First-principles data

GeZrTi₂O₈ (space group P4̄m2), fixed HfZrTi₂O₈ cell
functional: GGA-PBEsol
mean nearest-neighbour distance: 1.948 Å
avg. NN distance at the Ge site (4 neighbors): 1.932 Å